Calculated properties

1. HfTiGe(001) surface (I4/mmm), film thickness 7.4 Å: PBEsol D(E) averaged from about 0.2 eV below to about 0.2 eV above E$_{F}$ 1.095 states/eV per atom
2. NiSi(010) surface (Pmmn), film thickness 9.8 Å: r²SCAN D(E) averaged from about 0.2 eV below to about 0.2 eV above E$_{F}$ 0.341 states/eV per atom